{"compound": "reaction ScCp3* → ScCp2* + (Cp)* on Al/Sc-terminated Al3Sc(111) precovered with 6.9 CH3 per nm²", "system": "lateral cell area: 2.03 nm²", "method": "harmonic transition-state theory on RPBE//rev-vdW-DF2", "remark": "the surface itself rearranges; the layer rearranges into a higher form than its reference, and a lower one may exist; only an estimate, as no saddle converged; may be too fast, as any rise to the separated fragments isn't counted; the reactant is unbound in this method, so this means little", "log10 of the forward rate constant in s⁻¹ at 200 °C": -3.6, "log10 of the forward rate constant in s⁻¹ at 300 °C": -1.0, "log10 of the forward rate constant in s⁻¹ at 400 °C": 0.9}